{"formula": "B2 Nb2 Os1", "sg": "P4/mnc", "xc": "r2SCAN", "volume [Å³/atom]": 11.9}